DFT results

* Pb3SnTe4 (P4/mmm): r2SCAN+rVV10 volume per atom 33.8 Å^3/atom
* Sc3GeS2 (C2/m): r²SCAN magnetization M 0.00 Bohr magnetons per atom
* CdZn3S4 (Pmn21): HSE volume per atom 21.2 Å^3/atom
* Mg2ZnAs2 (P3m1): r²SCAN (remark: without LO-TO splitting) highest optical phonon frequency at Γ 308 cm-1
* La3Ga5SiO14 (P3): r2SCANh calculated lowest direct bandgap 5.40 eV, ρ 5.76 g/cm^3, E_hull (compound itself excluded from the hull) 1 meV atom⁻¹; vs expt.: La3Ga5SiO14 (P321): density 5.75 g/cm³ (single crystal)
* CsAsCl4 (P21): r²SCAN shear modulus 3 GPa, Young's modulus E 8 GPa
* Zn2MnTa2O8 (C2/c): r2SCAN+U bulk elastic modulus 146 GPa
* BaCa2MgSi2O8 (P-3): r²SCAN r2SCAN phonon thermal conductivity κph in the direction of best heat conduction at room temperature 3.88 W/(m·K)